Simulation summary

r2SCAN meta-GGA gives the C-vacancy pair (CN–VB) in cubic boron nitride (most stable geometry for each charge state) (remark: not checked against measurements) a transition level above valence band (0/-1) of 1.53 eV, a pressure coefficient of the transition level's height above the valence band (0/-1) of 1 meV/GPa and a pressure coefficient of the transition level's depth below the conduction band (0/-1) of 3 meV/GPa.

DD-r²SCAN predicts that the Ge-H pair (Ge(Al)–H(i)) in alpha-aluminum(III) oxide (most stable geometry for each charge state) (remark: not checked against measurements) has a transition level above valence band (0/-1) of 7.09 eV, a pressure coefficient of the transition level's height above the valence band (0/-1) of 38 meV/GPa and a pressure coefficient of the transition level's depth below the conduction band (0/-1) of 12 meV/GPa.

r²SCAN with HSE06 band edges gives an interstitial As atom (As(i)) in tetraboron carbide (B4C) (space group Cm) (remark: a lower state may be missing; a charge may not be stable; an unsure finite-size correction; the host's gap may be too narrow; the guest may have taken a host atom's site) a transition level above valence band (+3/+2) of 0.29 eV and a transition level below conduction band (+3/+2) of 3.50 eV.

HSE06 hybrid DFT predicts that an interstitial Y atom (Y(i)) in diamond cubic elemental silicon (space group Fd-3m) (most stable geometry for each charge state) (remark: the spin is unsure) has a transition level above valence band (+2/+1) of 0.61 eV, a pressure coefficient of the transition level's height above the valence band (+2/+1) of -16 meV/GPa and a pressure coefficient of the transition level's depth below the conduction band (+2/+1) of -2 meV/GPa.

r²SCAN with HSE06 band edges gives an interstitial Si atom (Si(i)) in LiNbO3-type lithium metatantalate (remark: a lower state may be missing; the guest may have taken a host atom's site; a charge may not be stable; the host's gap is unsure) a transition level above valence band (+4/+2) of 4.23 eV and a transition level below conduction band (+4/+2) of 1.21 eV.

DD-RSH-CAM gives an interstitial Ag atom (Ag(i)) in monoclinic hafnium(IV) oxide (remark: a lower state may be missing; the carriers may be the host's own; less sure for a partly filled d or f shell; this method missed its lab check) a transition level above valence band (+3/+2) of 1.50 eV, a transition level below conduction band (+3/+2) of 5.29 eV, a transition level above valence band (+2/+1) of 2.14 eV, a transition level below conduction band (+2/+1) of 4.65 eV, a transition level above valence band (+1/-1) of 5.60 eV and a transition level below conduction band (+1/-1) of 1.18 eV.

r²SCAN+rVV10+SOC gives O on Te's site beside a vacancy of Te across the layer in free-standing monolayer 2H-MoTe2 (remark: such values missed their lab check) a transition level above valence band (+2/+1) of -0.56 eV, a transition level below conduction band (+2/+1) of 1.59 eV, a transition level relative to the vacuum level (+2/+1) of -5.50 eV, a transition level above valence band (+1/0) of -0.25 eV, a transition level below conduction band (+1/0) of 1.28 eV and a transition level relative to the vacuum level (+1/0) of -5.19 eV.

r²SCAN with HSE06 band edges gives an interstitial W atom (W(i)) in zircon (ZrSiO4) (remark: a lower state may be missing; spin-orbit coupling matters here, and is left out; less sure for a partly filled d or f shell; a charge may not be stable; the host's gap may be too narrow) a transition level above valence band (0/-1) of 5.24 eV, a transition level below conduction band (0/-1) of 1.20 eV, a transition level above valence band (-1/-2) of 5.28 eV and a transition level below conduction band (-1/-2) of 1.17 eV.

r2SCAN meta-GGA predicts that an interstitial Tl in OSG (SiCOH) (a quarter of bridging linkages CH2) (ensemble mean over amorphous models, lowest-energy site in each) (remark: not checked against measurements; the glass is a bond-switching model; a charge between them is left out, as it didn't stay on the guest; inside a band) has a transition level above valence band (+3/+1) of -0.12 eV.

r²SCAN+rVV10+SOC predicts that C on S's site beside C on S's site in the same plane in free-standing monolayer 2H-MoS2 (remark: its spin or shape changed in this method; such values missed their lab check) has a transition level above valence band (-1/-2) of 2.26 eV, a transition level below conduction band (-1/-2) of -0.53 eV and a transition level relative to the vacuum level (-1/-2) of -3.86 eV.

dielectric-dependent range-separated hybrid r²SCAN predicts that rhenium atom replacing hafnium in a free-standing 1T-HfS2 monolayer (remark: the defect holds the carrier little better than the perfect sheet does; a charge is only barely stable; such values missed their lab check) has a transition level above valence band (+2/+1) of 0.18 eV, a transition level below conduction band (+2/+1) of 2.87 eV and a transition level relative to the vacuum level (+2/+1) of -7.31 eV.

r²SCAN+rVV10+SOC predicts that Pd substitutional at the Se site of freestanding single-layer 2H-MoSe2 (remark: such values missed their lab check) has a transition level above valence band (0/-1) of 1.51 eV, a transition level below conduction band (0/-1) of -0.05 eV and a transition level relative to the vacuum level (0/-1) of -3.97 eV.